Computed values

With DFT (r2SCAN), we obtain for CaAu4Ga2 (I4/mmm) a plasma frequency of 5.72 eV, a rms Fermi velocity of 8.66 ×10⁵ m/s, a resistivity times mean free path of 13.8 ×10⁻¹⁶ Ω m², a lowest plasma frequency of 5.15 eV, a highest plasma frequency of 5.99 eV and a resistivity times mean free path along best axis of 12.4 ×10⁻¹⁶ Ω m².
With r²SCAN+rVV10, we obtain for Ba2Pd4AuBi3 (P-4m2, no. 115) an interband ε2 (0.5 eV) of 56, an interband ε2 (0.75 eV) of 37, an interband ε2 (1 eV) of 21, an interband ε2 (1.25 eV) of 15, an interband ε2 (1.5 eV) of 13 and an interband ε2 (2 eV) of 12.
With DFT (r2SCAN), we obtain for La5Si3O (P6_3/mcm, no. 193) a mean interband ε2 from 800 to 2500 nm of 20.
Calculations on Y5Rh4Ir (P4/mmm, no. 123) with DFT (r2SCAN) yield a mean Bader charge (Y) of 1.63 e, a mean Bader charge (Rh) of -1.58 e and a mean Bader charge (Ir) of -1.81 e.
With r²SCAN+rVV10, we obtain for C22H30N2O12 (P-1) an electron density of states mass of 6.4 m_e, an effective density of conduction states at 300 K of 4e+20 per cm³, a distance to the next conduction band of 0.24 eV, a hole mass of 43 m_e, a hole density of states mass of 17 m_e and an effective density of valence states at 300 K of 1.8e+21 per cm³.
With r²SCAN+U, we obtain for LiUGeO5 (C2/c) an electrons per atom (filled shells, U 6d) of 1.5, a band centre from the valence band top (filled shells, U 6d) of -3.96 eV, an electrons per atom (filled shells, U 5f) of 2.5, a band centre from the valence band top (filled shells, U 5f) of -1.51 eV, an electrons per atom (filled shells, Ge 4s) of 0.6 and a band centre from the valence band top (filled shells, Ge 4s) of -7.94 eV.
With DFT (r2SCAN), we obtain for Y2IrAs (Amm2) a plasma frequency of 2.27 eV, a rms Fermi velocity of 4.12 ×10⁵ m/s, a resistivity times mean free path of 44.3 ×10⁻¹⁶ Ω m², a lowest plasma frequency of 0.92 eV, a highest plasma frequency of 2.97 eV and a resistivity times mean free path along best axis of 31.9 ×10⁻¹⁶ Ω m².
Calculations on La6AgAu5 (Immm, no. 71) with DFT (r2SCAN) yield an absorption of a small sphere in water (400 to 700 nm) of 33 μm²/μm³ and an absorption of a small sphere in water (700 to 1350 nm) of 7.2 μm²/μm³.
Calculations on C12H10Cl2HgN2O4 (P-1, no. 2) with r²SCAN+rVV10 yield an elastic constant (C11) of 24.5 GPa, an elastic constant (C12) of 14.3 GPa, an elastic constant (C13) of 12.0 GPa, an elastic constant (C22) of 23.5 GPa, an elastic constant (C23) of 19.4 GPa and an elastic constant (C33) of 49.4 GPa.
Calculations on Sc3PdGa3Ge2 (P-62m) with DFT (r2SCAN) yield a quadrupole coupling size (Pd) of 3.39 MHz, a highest NQR line (Pd) of 1.02 MHz, a field gradient Vzz (Ga) of -6.09 ×10²¹ V/m², a field gradient's asymmetry (Ga) of 0.14, a quadrupole coupling size (Ga) of 25.2 MHz and a highest NQR line (Ga) of 12.6 MHz.
With DFT (r2SCAN), we obtain for YTa3N6 (P21/m) an electrons per atom (filled shells, Y 4d) of 1.4, a band centre from the valence band top (filled shells, Y 4d) of -3.00 eV, an electrons per atom (filled shells, Ta 5d) of 2.6, a band centre from the valence band top (filled shells, Ta 5d) of -4.20 eV, an electrons per atom (filled shells, N 2p) of 4.1 and a band centre from the valence band top (filled shells, N 2p) of -3.16 eV.
With r²SCAN+rVV10, we obtain for Tl2CrNp2S6 (C2/m, no. 12) a mean Bader basin volume (Tl) of 31.1 Å³, a mean Bader basin volume (Cr) of 10.3 Å³, a mean Bader basin volume (Np) of 19.7 Å³ and a mean Bader basin volume (S) of 28.4 Å³.
Calculations on Pt3Al2 (I4/mmm) with DFT (r2SCAN) yield an absorption of a small sphere in water (400 to 700 nm) of 25 μm²/μm³ and an absorption of a small sphere in water (700 to 1350 nm) of 4.6 μm²/μm³.
Calculations on Ta2NiGe (P2_1/m, no. 11) with DFT (r2SCAN) yield a mean Bader basin volume (Ta) of 15.0 Å³, a mean Bader basin volume (Ni) of 14.2 Å³ and a mean Bader basin volume (Ge) of 17.0 Å³.
With r²SCAN+U, we obtain for K3Sr2WO6 (P-1) a site moments (W) of 0.45 μB.
Calculations on La2Sn5Ge (I4mm, no. 107) with DFT (r2SCAN) yield a plasma frequency of 3.47 eV, a rms Fermi velocity of 5.15 ×10⁵ m/s, a resistivity times mean free path of 23.8 ×10⁻¹⁶ Ω m², a lowest plasma frequency of 2.83 eV, a highest plasma frequency of 3.75 eV and a resistivity times mean free path along best axis of 21.1 ×10⁻¹⁶ Ω m².